Calculated properties

CaMgPH in R-3m by PBEsol => θ$_{D}$ from elastic constants 526.6 K
CaRhInSn in Cmc21, at 2 GPa by r²SCAN => θ$_{D}$ from elastic constants 273.4 K
orthorhombic Ga$_{2}$Nb$_{5}$TiC$_{2}$ in Amm2 by r²SCAN => θ$_{D}$ from elastic constants 499.9 K
tetragonal TlZn$_{2}$Nb in P4/mmm by PBEsol => θ$_{D}$ from elastic constants 325.1 K
hexagonal Sc$_{2}$TlRbTe$_{4}$ in P-6m2 by GAM => θ$_{D}$ from elastic constants 170.0 K
B5P2AsSb2 in Imm2 by PET-OMAD-S (machine-learned potential) => θ$_{D}$ from elastic constants 587.0 K
rhombohedral SrCaSTe in R3m by HSE06 => θ$_{D}$ from elastic constants 284.7 K
orthorhombic Zn$_{2}$PbO$_{3}$ in Immm by PBEsol => θ$_{D}$ from elastic constants 339.2 K
rhombohedral HgRb$_{2}$Cs$_{2}$Sb$_{2}$ in R-3m by r²SCAN => θ$_{D}$ from elastic constants 90.70 K
monoclinic Bi$_{4}$CaSrBa$_{2}$Cu$_{4}$ in C2/m by PBEsol => θ$_{D}$ from elastic constants 215.9 K
monoclinic Sn$_{4}$AgAuPd$_{4}$ in Pm by r²SCAN => θ$_{D}$ from elastic constants 198.4 K
monoclinic Nb$_{2}$Zr$_{2}$Si$_{3}$ in C2/m by PBEsol => θ$_{D}$ from elastic constants 430.5 K
trigonal AcLi$_{3}$As$_{2}$ in P-3m1 by PBEsol => θ$_{D}$ from elastic constants 320.9 K
trigonal Hg$_{2}$Mg$_{2}$SSe$_{3}$ in P3m1 by r²SCAN => θ$_{D}$ from elastic constants 186.8 K
monoclinic InCoY in C2/m by HSE06 (remark: doubtful: it relaxed to a cell whose proportions differ from the given one's by over 8%) => θ$_{D}$ from elastic constants 279.6 K
Ca4SiGe3 in Cm by PBEsol => θ$_{D}$ from elastic constants 372.5 K
La2GaTe in Cmcm by PBEsol => θ$_{D}$ from elastic constants 221.3 K
monoclinic Rb$_{3}$K$_{3}$H$_{4}$Br$_{2}$ in C2 by PBEsol => θ$_{D}$ from elastic constants 182.2 K
monoclinic In$_{2}$Se$_{3}$S$_{2}$ in Cm by HSE06 => θ$_{D}$ from elastic constants 201.4 K
rhombohedral CdK$_{4}$As$_{2}$ in R-3m by PBEsol => θ$_{D}$ from elastic constants 170.3 K
triclinic GaAgCl$_{3}$Br in P1 by PBEsol => θ$_{D}$ from elastic constants 101.8 K
monoclinic AuAg$_{7}$ in C2/m by r²SCAN => θ$_{D}$ from elastic constants 212.9 K
rhombohedral CeNF in R-3m by r²SCAN => θ$_{D}$ from elastic constants 420.6 K
tetragonal HgCuLiSiS$_{4}$ in I-4 by LDA => θ$_{D}$ from elastic constants 278.4 K
orthorhombic GaHg$_{3}$Sr$_{4}$ in Pmm2 by HSE06 => θ$_{D}$ from elastic constants 142.7 K
monoclinic Bi$_{4}$Ag$_{2}$Ba$_{3}$ in C2/m by PBEsol => θ$_{D}$ from elastic constants 142.3 K
monoclinic V$_{2}$Nb$_{2}$B$_{3}$ in C2/m by HSE06 => θ$_{D}$ from elastic constants 682.7 K
rhombohedral TiCr$_{2}$NiO$_{6}$ in R3 by r²SCAN => θ$_{D}$ from elastic constants 697.8 K
CsRbH2 in P4/mmm by PBEsol => θ$_{D}$ from elastic constants 194.1 K
Zn2In2GaGe in P-1, P-1 order with 67% unlike pairs by PET-OMAD-S (machine-learned potential) => θ$_{D}$ from elastic constants 167.6 K
orthorhombic B$_{3}$AlSb$_{3}$As in Pmm2 by r²SCAN => θ$_{D}$ from elastic constants 441.6 K
Hg2InAlCl4 in Cm by PBEsol => θ$_{D}$ from elastic constants 92.12 K